Calculated properties

Compound	Symmetry	System	Theory	Remark	Surface energy σ [J m⁻²]
(110)-oriented CdSe₄Zn₃ surface	I4̄2m	-	r2SCAN+rVV10	-	0.53
(010)-oriented Cs₂S₃Si surface	C2/m	-	r²SCAN	-	0.18
(021)-oriented scandium monoxide surface	Pmmn	-	PBEsol	-	1.18
(151)-oriented In₃N₂Sr₇ surface	Cmmm	-	r²SCAN	-	0.68
(221)-oriented InNi₂Sc surface	Fm3̄m	spin-unpolarized	r²SCAN	-	1.65
NaCuIn2Te4	I-4	(102) surface	r2SCAN+rVV10	-	0.40
(111̄)-oriented Ag₂GeHgS₂Te₂ surface	C2	-	r2SCAN+rVV10	-	0.35
(211)-oriented chalcopyrite AsGa₂Sb surface	-	-	r2SCAN+rVV10	-	0.82
(0001)-oriented KPZn surface	P6₃/mmc	-	r2SCAN+rVV10	may be polar	1.02
(001)-oriented S₃SnSr surface	Pnma	-	r2SCAN+rVV10	-	0.58
(022̄1)-oriented BrClPt surface	R3̄m	-	r2SCAN+rVV10	-	0.18
(001)-oriented InIr₂Tb₂ surface	C2/c	-	r²SCAN	-	1.39